- amorphous phase of SiO2, one N2 molecule, single-cell bottleneck in a ring containing 7 silicon and 7 oxygen atoms, center-to-nearest-atom distance 2.23 Å in the pristine glass, closest approach 2.54 Å between N and O: r2SCAN+rVV10 (remark: not checked against measurements; a learned potential made the glass) gas permeation barrier, taken as the maximum insertion energy along the easiest path through the glass with respect to the free gas 0.79 eV, percolation barrier for diffusion through the glass, measured from the deepest site 1.05 eV, ZPE-corrected minus uncorrected permeation barrier 0.06 eV